Simulation summary

- Mg2SnGeAs4 (I-4): SCAN+rVV10 heat of formation -0.33 eV atom⁻¹
- Sn3Se4Te2 (P3m1): r²SCAN+D3(BJ) average volume per atom 28.3 Å³/atom
- Hf2V3Co (#166), uniaxial strain ∥ [11-20]: +2%, transverse dimensions constant: HSEsol calculated band gap Eg 0.00 eV
- ordered Cs0.5K0.5Br0.5I0.5 (#160), +2% [0001] uniaxial strain: DFT-PBEsol (remark: without LO-TO splitting) maximum zone-center phonon frequency (no LO-TO splitting) 111 1/cm
- La2SSe2 (#71): DFT-r2SCAN electron band mass 0.70 m₀
- AlN (#225), -3.6% biaxial (001) strain at constant perpendicular cell length: DFT-PBEsol static dielectric constant κ 15.4 [lab value: unstrained AlN (wurtzite, P63mc): static permittivity 9.14 (300 K, reflectivity)]
- InGaAsBi (P-4m2), on the lattice of InGaAsSb: DFT-r2SCAN average nearest-neighbor distance 2.595 angstrom, average of the 4 shortest interatomic distances from the Bi site 2.742 angstrom
- Zn4Te3O (#215): SevenNet-0 (machine-learned potential) average volume per atom 24.8 Å³/atom
- MgBeSbH (#156): HSE12 lowest ω_opt(Γ) (< 0 if imaginary) 61.07 1/cm
- InGa4AlSb6 (P3m1): DFT-r2SCAN lowest ω_opt(Γ) (< 0 if imaginary) 27.89 1/cm
- MgBi2HfO6 (R3): DFT-PBEsol incompressibility 102 GPa
- V2SbS (#160): DFT-PBEsol c13 99.93 GPa, c33 221.1 GPa, c44 32.82 GPa, unscreened plasma energy averaged over polarisation directions 3.829 eV, basal-plane Drude plasma energy ħω_p 4.239 eV, ħω_p,c 2.836 eV
- gamma′-Ni3Al (Pm-3m), +2% uniaxial strain along [001]: DFT-r2SCAN calculated band gap Eg 0.00 eV [lab value: unstrained Ni3Al (Cu3Au type, Pm-3m): band gap 0 eV (a metal, no gap)]
- YHSeS (#6): optB88-vdW average volume per atom 22.9 Å³/atom
- Pb5Ge2S5Se2 (#160): DFT-PBEsol heat of formation -0.46 eV atom⁻¹
- Cs2AgCl7 (#139): evGW@r²SCAN calculated band gap Eg 3.12 eV